First-principles data

When the (11-20) surface of YCo5 (P6/mmm) is calculated with r²SCAN, the surface energy σ is 1.98 J m-2.
We ran HSEsol on monoclinic Cu2SiSe3 (Cc) and found that its calculated band gap is 1.52 eV.
When orthorhombic barium gold oxide (Ba2AuO3) (Immm) is calculated with r²SCAN+rVV10, the magnetization M is 0.00 Bohr magnetons per atom.
When skutterudite CoAs3 (Im-3) is calculated with r²SCAN, the D_calc is 6.83 g cm⁻³, the signed distance to the hull of all other phases (positive above) is -77 meV per atom and the cohesive energy per atom is 3.62 eV per atom. Experimentally, CoAs3 (Im-3) has a density of 6.84 g/cm³ (cubic, 298 K).